Simulation summary

M'-yttrium tantalate (P2/c, #13) | r²SCAN (remark: without LO-TO splitting) | highest Γ-point phonon frequency 811 cm^-1; vs experiment: highest zone-centre phonon = 818 cm⁻¹ (M' (modified monoclinic), powder, Raman-active modes only, Raman spectroscopy)
tetragonal Sr11As6O2 (P-4m2, #115) | r²SCAN | theoretical VBM–CBM gap 1.24 eV
orthorhombic Ca2Pd4Zn3 (Cmce, #64) | r²SCAN | total magnetic moment per atom 0.00 μB per atom
V3WC3 (I-43m) | r²SCAN (remark: with spin-orbit coupling) | signed distance to the hull of all other phases (positive above) 42 meV per atom
hexagonal LaB7C3N4 (P6_3/m, #176) | r²SCAN | G-modulus 66 GPa | Young's modulus of elasticity 169 GPa
L12 ErPt3 (110) | r²SCAN | vacuum work function 4.36 eV
orthorhombic NiCu8Sn3 (Cmcm, #63) | r²SCAN | volume 13.9 Å³ per atom
monoclinic Cs2Cu3Au3S4 (111) (Cm, #8) | r2SCAN+rVV10 (remark: may be polar) | surface energy per unit area 0.37 J/m^2
rhombohedral Sc2Fe3Co (11-20) (R-3m, #166) | r²SCAN | surface energy per unit area 2.24 J/m^2
Mg3ZnO4 (Cm) | r²SCAN | heat of formation -2.56 eV/atom
tetragonal CoNi8Cu6 (I4/m, #87) | r²SCAN | G-modulus 80 GPa | Young's modulus of elasticity 211 GPa
cubic HgCd7Te8 (110) (F-43m, #216) | HSE06, as a correction to r2SCAN+rVV10 | HSE06 ionization potential 5.65 eV | HSE06 electron affinity of the most stable surface 4.26 eV
tetragonal LiZnGaAs2 (112) (P-4m2, #115), against: TiO2 | r2SCAN+rVV10 (remark: about 0.5 eV less on a face of like energy) | semilocal ionisation potential IP = E_vac − E_V 4.30 eV | semilocal EA 3.62 eV
trigonal PtGe2Te2I2Br2 (P-3m1, #164) | HSE | theoretical VBM–CBM gap 1.05 eV
hexagonal AlHf2SbN2 (P6_3/mmc, #194) | r²SCAN | mass density 10.84 g cm⁻³ | signed distance to the hull of all other phases (positive above) 472 meV per atom | crystal binding energy relative to isolated atoms 5.66 eV/atom | D(E_F) 0.31 per eV per atom
monoclinic Ta2MoC3 (C2/m, #12) | r²SCAN | heat of formation -0.41 eV/atom
orthorhombic Mg2MnNi2Cu (110) (Cmcm, #63) | r²SCAN | vacuum work function 3.87 eV
trigonal Tl2MoO6 (P321, #150) | r²SCAN | heat of formation -1.30 eV/atom
rhombohedral HgInS2 (R-3m, #166) | r²SCAN | heat of formation -0.43 eV/atom
LiBiO2(OH)2 (C2/m) | r2SCAN+rVV10 | total magnetic moment per atom 0.00 μB per atom
Cs2CaMgF6 (Pm-3m), (211) surface | r2SCAN+rVV10 | surface energy per unit area 0.96 J/m^2
triclinic PtSb32O47 (P1, #1) | r2SCANh | total magnetic moment per atom 0.00 μB per atom
triclinic Cs4Cd6S9 (P1, #1), neutral Cd monovacancy | r²SCAN | total magnetic moment change ΔM upon vacancy formation 0.00 μB
orthorhombic GaVO4 (gallium vanadate) (Cmcm, #63) | r2SCAN+U+rVV10 | G-modulus 64 GPa | Young's modulus of elasticity 163 GPa